near-interface C_O plus H in an a-HfO2/a-In3GaZn2O8 stack (0.5 Å into the a-In3GaZn2O8 from interface 1) was studied in TASK (remark: one site in one model; a metastable level in HSE06; the glass itself may hold the carrier; the passivant doesn't stay bonded at the defect; the defect moves or rebonds away from this site; includes a wider rearrangement of the stack; the same calculation in HSE06 missed its lab check), where its thermodynamic charge-state transition energy (+7/+5) measured from the valence band top of amorphous In3GaZn2O8 equals 1.96 eV. near-interfacial V_O defect with one N atom added, a-Al2O3 on a-In3GaZn2O8 (2.6 Å into the a-In3GaZn2O8 from interface 1) was studied in DFT (r2SCAN) (remark: one site in one model; a metastable level in HSE06; the glass itself may hold the carrier; the defect moves or rebonds away from this site; includes a wider rearrangement of the stack; the same calculation in HSE06 missed its lab check), where its thermodynamic charge-state transition energy (+3/+2) measured from the valence band top of amorphous In3GaZn2O8 equals 0.93 eV.